Calculated properties

compound  system  method  remark  result
Ge(111), with one H on each top Ge atom  etch step (*Ge)2GeBr2 + HBr(g) → (*Ge)GeBr3 + *GeH (HBr breaking the Ge-Ge back bond; once the site has reacted with 1 HBr), 1.25 nm² cell  transition-state theory on HSE06-D3(BJ)//r2SCAN+rVV10 with a ωB97M-V cluster correction  r2SCAN+rVV10 missed its lab check on barriers  log10 of the rate of crossing the barrier in s⁻¹ (from the gas at 1 Torr, per free site, 25 °C) -26.6; log10 of the rate of crossing the barrier in s⁻¹ (from the gas at 1 Torr, per free site, 250 °C) -13.7; log10 of the rate of crossing the barrier in s⁻¹ (from the gas at 1 Torr, per free site, 600 °C) -6.7; log10 of the rate constant of crossing the barrier in s⁻¹ (from the adsorbed state, 25 °C) -20.8; log10 of the rate constant of crossing the barrier in s⁻¹ (from the adsorbed state, 250 °C) -6.4; log10 of the rate constant of crossing the barrier in s⁻¹ (from the adsorbed state, 600 °C) 1.4
(101)-oriented alpha-cristobalite SiO2 with a silanol number of 4.9 OH/nm2 (all single silanols)  reaction O-Zr(NEtMe)3* + H2 → O-ZrH(NEtMe)2* + HNEtMe (co-reactant's ligand exchange; following O-H* + Zr(NEtMe)4 → O-Zr(NEtMe)3* + HNEtMe; the grafted Zr is bonded to one O and one OH of the surface), calculated in a cell of 1.63 square nanometers  transition-state theory on r2SCAN+rVV10  this method missed its lab check on barriers; a barrierless path may exist; the products lie above the transition state  log10 of the rate of crossing the barrier in s⁻¹ (from the gas at 1 Torr, per free site, 100 °C) -8.8; log10 of the rate of crossing the barrier in s⁻¹ (from the gas at 1 Torr, per free site, 200 °C) -6.1; log10 of the rate of crossing the barrier in s⁻¹ (from the gas at 1 Torr, per free site, 300 °C) -4.4; log10 of the rate of crossing the barrier in s⁻¹ (from the gas at 1 Torr, per free site, 400 °C) -3.2